Calculated properties

the gas-phase proton-transfer reaction SiCl(CH₃)₂(OCH₃) + CH₃OH → SiCl(CH₃)(OCH₃)₂ + CH₄ was studied in transition-state theory with Eckart tunneling on ωB97M-V//ωB97X-D3(BJ) (remark: this method missed its lab check on rates), where its log10 of the reaction efficiency k/k_coll at 100 °C in the high-pressure limit equals -27.5, its log10 of the reaction efficiency k/k_coll at 200 °C in the high-pressure limit equals -23.1, its log10 of the reaction efficiency k/k_coll at 300 °C in the high-pressure limit equals -20.1 and its log10 of the reaction efficiency k/k_coll at 400 °C in the high-pressure limit equals -18.0.

Within r2SCAN molecular dynamics, the recoil ejection of S from the surface of clean Cu(110) surface after addition of 1.4 S/nm² (kick along the outward normal to the S atom, which has 5 S-Cu bonds to the surface and is outermost, 0.72 nm² cell at 0 K, one trajectory after a recoil of 5.627 eV) is found to have a local magnetic moment in the atomic spheres of the S at 9.2 fs of 0.00 μB, a local magnetic moment in the atomic spheres of the S at 19.82 fs of 0.00 μB, a local magnetic moment in the atomic spheres of the S at 33.22 fs of 0.00 μB, a local magnetic moment in the atomic spheres of the S at 48.09 fs of 0.72 μB, a local magnetic moment in the atomic spheres of the S at 71.66 fs of 0.88 μB and a local magnetic moment in the atomic spheres of the S at 101.38 fs of 0.95 μB.